Computed values

1. freestanding (-111)-oriented monoclinic ZrO2 (P21/c) thin film with a thickness of 6 cation layers, bare, doped with 1 Ti for Zr per 44 Å² cell, dopants in the outermost cation layer: r²SCAN+rVV10 (remark: this method missed its lab check) Ti segregation energy relative to the film centre (negative if favourable) -0.168 eV per Ti